* thermal ALD of Ir on Ir(211) from Ir(C2H4)2(acac), then NH3, doses: 10 Pa for 2 s then 100 Pa for 10 s, with 5 s purges, acac: acetylacetonate: a mean-field microkinetic model on optB88-vdW//rev-vdW-DF2 (worse than guessing on published processes) (remark: this model missed its lab check; every site acts as a step edge in the model; the model has no sink for the precursor's carbon, so any that stays limits growth) minimum temperature of the ALD window, scanned from 50 to 400 °C 275 °C